Calculated properties

Task: estimate the r²SCAN+D3(BJ) result for Hf3SSe5 in R3 ((0001) biaxial strain, ε = -1%) (remark: doubtful).
Answer: hole mass (harmonic mean over directions) 0.284 m_e

Task: estimate the GLLB-SC result for AgGaSeTe in Cc (+2.4% biaxial strain in the (001) plane).
Answer: hole mass (harmonic mean over directions) 0.164 m_e

Task: estimate the mBJ result for rhombohedral germanium monoselenide.
Answer: hole mass (harmonic mean over directions) 0.147 m_e

Q: What does LDA give for Mo2Se3Te in P3m1 (+1.5% biaxial strain in the (0001) plane)?
A: The hole mass (harmonic mean over directions) is 0.994 m_e, the energy relative to the unstrained cell is 5.777 meV/atom and the mean in-plane stress, positive in tension is 3.076 GPa.

Task: estimate the PBE result for VCr4CuS8 in F-43m (remark: not the ground state; doubtful).
Answer: hole mass (harmonic mean over directions) 1.094 m_e

Task: estimate the PBEsol result for strontium aluminum tantalate in P4/mmm (remark: doubtful).
Answer: hole mass (harmonic mean over directions) 1.254 m_e

Task: estimate the PBE+D3(BJ) result for In3TeSeS in Cm (at 3 GPa) (remark: doubtful: the gap is so narrow that the bands may be inverted).
Answer: hole mass (harmonic mean over directions) 0.285 m_e

Task: estimate the PBE result for lithium antimonate in R-3 (remark: doubtful).
Answer: hole mass (harmonic mean over directions) 3.804 m_e

Q: What does r²SCAN give for CdZn3O4 in Pm (+3% biaxial strain in the (001) plane)?
A: The hole mass (harmonic mean over directions) is 0.398 m_e.

Task: estimate the PBE result for CdZnBe2O4 in Pm (-1.5% [100] uniaxial strain, lateral dimensions fixed) (remark: doubtful).
Answer: hole mass (harmonic mean over directions) 1.025 m_e

Q: What does r²SCAN+D3(BJ) give for germanium(IV) sulfide in Ibam?
A: The hole mass (harmonic mean over directions) is 1.844 m_e.

Task: estimate the rSCAN result for silver(I) nitrate in R3m.
Answer: hole mass (harmonic mean over directions) 2.134 m_e